Calculations on ordered Mg₀.₅Cd₀.₂₅Zn₀.₂₅Se₀.₅S₀.₅ in C2/m, no. 12 (2/2 SL) with DFT-r2SCAN yield a mean S–neighbor distance (6 nearest neighbors) of 2.654 Å and a mean Se–neighbor distance (6 nearest neighbors) of 2.725 Å.